First-principles data

Compound	Space group	Case	Theory	Remark	V/N [Å³ per atom]
CrTiCN	Pmmm	biaxial ε_∥ = -1.2%, (001) plane	PBE	-	9.2
Pb2SnTiO6	P4/mmm	under 12 GPa pressure	PBEsol	-	12.0
Re3S4Cl	P-1	+3% biaxial strain in the (001) plane	PET-OMAD-S+D3(BJ) (machine-learned potential)	-	19.3
Al3PNSb	Imm2	-	MACE-MPA-0 (machine-learned potential)	doubtful: it relaxed to a cell whose proportions differ from the given one's by over 8%	18.7